formula & system & functional & remark & initial-state part of the Ga 2p shift (relative to Ga on P's site at charge -2) [eV] \\
\hline
zinc-blende indium phosphide & substitutional Ga impurity at the P site, charge +4, atom: Ga with 3 P at 2.70 Å and 6 In at 3.07 to 3.41 Å, part of the defect & r²SCAN ΔSCF & such values missed their lab check, which had only other elements; one k-point can split like atoms by about 0.3 eV & 3.34 \\